| formula | system | theory | remark | shift of the vacuum level by the adsorbate (relative to the adsorbate-free surface) [eV] |
|---|---|---|---|---|
| hydroxylated monoclinic ZrO2(-111), with 4.5 bridging OH per nm² | intact adsorbed 1,3-dimethylimidazol-2-ylidene, coverage 0.75 per nm² | r2SCAN on r2SCAN+rVV10 geometries | a bond of the surface opens | -0.87 |